Computed values

Q: What does rev-vdW-DF2//r²SCAN+rVV10 give for the reaction HF(g) → HF(surface, split or whole) on rearranged form of bare β-Si3N4(0001), after adsorbing 4.7 HF per nm² (1.50 nm² cell) (remark: not checked against measurements; a rebuilt layer, which a real surface needn't reach; its edge-sharing tetrahedra may be unusually reactive)?
A: The mean reaction energy (from zero up to this coverage) is -3.75 eV and the mean reaction energy (from 2.7 per nm² up to this coverage) is -3.70 eV.

Q: What does r²SCAN give for N_i in HfO4Zr in Pc (net spin 0 μB at charge +5 and 1 μB at charge +4, in a metastable form at charge +4) (remark: a lower electronic state was found; one charge is never the lowest (negative U); an unsure charge correction; one charge would lose its carrier to a band; a lower structure may be missing; such values missed their lab check)?
A: The relaxation energy (charge +5, from the geometry of charge +4) is 0.98 eV.

Q: What does rev-vdW-DF2 give for the reaction Cu(Me-amd)* → Cu(CH3NC(CH3)NCH2)* + H* on Al-terminated θ-CuAl2(001) precovered with 2.2 Me-amd per nm² (1.83 nm² cell, Me-amd: N,N'-dimethylacetamidinate) (remark: the layer has a lower arrangement that the search missed; the surface itself rearranges; the layer rearranges into a higher form than its reference, and a lower one may exist)?
A: The C-H distance in the transition state (breaking bond) is 2.13 Å, the magnitude of the transition state's imaginary frequency (rigid slab) is 327 cm-1, the net Bader charge on the adsorbate in the transition state is -2.17 e and the zero-point correction to the forward barrier is -0.19 eV.

Q: What does DD-r²SCAN give for a nearest-neighbor Sb_Si–Si_i pair in Si (net spin 0 μB at charge +3 and 1 μB at charge +2, in a metastable form at charge +2) (remark: the pair isn't bound at some charges; such values missed their lab check)?
A: The relaxation energy (charge +3, from the geometry of charge +2) is 0.36 eV, the Huang Rhys factor (charge +3, from the geometry of charge +2) is 18, the effective phonon energy (charge +3, along the +3/+2 configuration coordinate) is 20 meV, the relaxation energy (charge +2, from the geometry of charge +3) is 0.23 eV, the Huang Rhys factor (charge +2, from the geometry of charge +3) is 12 and the effective phonon energy (charge +2, along the +3/+2 configuration coordinate) is 20 meV.

Q: What does HSE06 ΔSCF on r²SCAN geometries give for the nearest metal to an H on metal at an O vacancy holding one H (charge +1) in amorphous Ga-Zn oxide (Ga:Zn = 1:5) (remark: not checked against measurements; a learned potential made the glass; some sites include a lasting rearrangement of the glass)?
A: The scatter (1σ) of the core-level Ga 2p binding-energy shift (over 10 sites where that is Ga) is 0.34 eV and the scatter (1σ) of the core-level Zn 2p binding-energy shift (over 12 sites where that is Zn) is 0.28 eV.

Task: estimate the r²SCAN ΔSCF on HSE06 geometries result for an added F atom (bonded to 1 Al at 1.83 Å and 1 Ga at 2.02 Å with an angle of 147°; 0.3 Å into the amorphous Al2O3 from the interface) at a Ga dangling bond (backed by three As) with added F (charge 0; 0.6 Å into the In0.5Ga0.5As from the interface) in a stack of Al2O3 on In0.5Ga0.5As(110) (remark: atoms' shifts narrowly missed their lab check; one small model of the interface; the alloy is an ordered stand-in).
Answer: core-level F 1s binding energy (from the valence band maximum of In0.5Ga0.5As, calibrated to one measured line) 685.46 eV

Q: What does LAK with a full core hole on r²SCAN geometries give for an O atom (of a hydroxyl; neighbours Ga at 1.91 Å (which has 5 O), In at 2.37 Å (6 O); H at 0.974 Å; 0.97 Å from the defect) at interstitial H (charge +1; as a hydroxyl; nearest metals Ga at 2.3 Å, Ga at 2.6 Å, In at 2.6 Å, In at 3.0 Å and Ga at 3.0 Å) in a-In–Ga–Zn–O with cation ratio In:Ga:Zn = 2:3:1 (1 eV broadening, energy scale calibrated to ZnO's measured peak) (remark: such values missed their lab check; a learned potential made the glass)?
A: The onset of the O K-edge absorption (where the cross-section reaches 0.25 Mb) is 533.31 eV, the centroid of the O K-edge absorption (over 528 to 548 eV) is 539.20 eV, the peak energy of the O K-edge absorption (1st of 2 peaks) is 536.1 eV and the peak energy of the O K-edge absorption (2nd of 2 peaks) is 538.1 eV.

Q: What does DD-PBE0 on HSE06 geometries give for Os_Al in sapphire (Al2O3) (charge +2, spin 3/2, about C3 symmetry, nucleus: Al with 6 O at 1.80 to 2.07 Å, 2.9 Å from the atom with the most spin, mean of 3 alike) (remark: the isotropic part lacks core polarization)?
A: The isotropic ²⁷Al hyperfine coupling a is 5.50 MHz and the axial ²⁷Al hyperfine coupling b (A∥ = a + 2b) is 0.94 MHz.

Q: What does HSE06 on r²SCAN geometries give for a Zn atom (bonded to 4 O; 3.54 Å from the defect) at an O vacancy (charge +2; the missing O was bonded to 2 In and 2 Zn; nearest metals In at 2.4 Å, In at 2.5 Å, Zn at 2.6 Å, Zn at 2.6 Å and Zn at 3.4 Å) in amorphous indium-zinc oxide (1:5 In:Zn) (remark: such values missed their lab check; a learned potential made the glass)?
A: The quadrupole coupling C_Q of ⁶⁷Zn is -16.9 MHz.

Task: estimate the HSE06 on r²SCAN geometries result for a Ga atom (bonded to 5 O at 1.88 to 2.02 Å) in a-In–Ga–Zn–O with cation ratio In:Ga:Zn = 1:2:1 (defect-free, quenched sample 8) (remark: such values missed their lab check; a learned potential made the glass).
Answer: quadrupole coupling C_Q of ⁷¹Ga -15.6 MHz

Task: estimate the DD-PBE0 on HSE06 geometries result for Hg_Si in 4H-CSi in P6_3mc (4H polytype, charge -1, spin 1/2, on the hexagonal site of Si, about C1 symmetry, nucleus: Si with 4 C at 1.84 to 1.90 Å, 1.84 Å from the atom with the most spin, mean of 2 alike) (remark: the isotropic part lacks core polarization).
Answer: isotropic ²⁹Si hyperfine coupling a 18.0 MHz and axial ²⁹Si hyperfine coupling b (A∥ = a + 2b) -0.16 MHz

Task: estimate the rev-vdW-DF2 result for the reaction AlH(N(CH3)2)* → Al(N(CH3)2)* + H* on Al/Ru-terminated RuAl(110).
Answer: Al-H distance in the transition state (breaking bond) 2.50 Å, magnitude of the transition state's imaginary frequency (rigid slab) 388 cm-1, net Bader charge on the adsorbate in the transition state 0.85 e and zero-point correction to the forward barrier -0.05 eV